First-principles data

We ran hybrid DFT (HSE06) on substitutional Sn on the Si site (6-fold site) in Ni₆Si₄Zr (space group P-6m2) (1 in every 12 substituted) and found that its DOS within ~0.4 eV of E_F is 0.351 states/eV per atom.
When Ti3Pt3Ge2Si (space group Imm2) is calculated with WC, the calculated E_g^dir is 1.065 eV.
We ran DFT (r2SCAN) on C substituting for S (4-fold site) in AgAlS2 (space group P3m1) (1 in 18) and found that its total spin magnetic moment of the cell is 2 Bohr magnetons.
We ran r2SCAN+SOC on a neutral missing Ag atom in AgY₄ (space group I4/m) (simulation box of 25 atoms) and found that its DOS within ~0.4 eV of E_F is 1.321 states/eV per atom.